Within HSE06 hybrid DFT, a vacant O site with 2 additional F near the a-SiO2/a-InGaZnO4 interface (model #2) (0.5 Å deep in a-SiO2, measured from interface 2) (remark: one site in one model; includes a wider rearrangement of the stack; not checked against measurements) is found to have a passivation reaction energy (negative if exothermic) exchanging atoms with F2 molecules (Fermi level at mid-gap of amorphous InGaZnO4) of -5.91 eV and a passivation reaction energy (negative if exothermic) from 2 HF, releasing H2 (Fermi level at mid-gap of amorphous InGaZnO4) of -0.10 eV.
Within r2SCAN meta-GGA, the F-terminated Ge dangling bond (Ge2O≡Ge-F) near the GeO2/Ge(001) interface (d_int = 0.8 Å (in Ge, from interface #1)) (remark: one site in one model; the site was built around H, so may be tight; a lower structure may be missing; not checked against measurements) is found to have a passivation reaction energy (negative if exothermic) exchanging atoms with F2 molecules (Fermi level at mid-gap of Ge) of -3.76 eV and a passivation reaction energy (negative if exothermic) from HF, releasing 1/2 H2 (Fermi level at mid-gap of Ge) of -0.95 eV.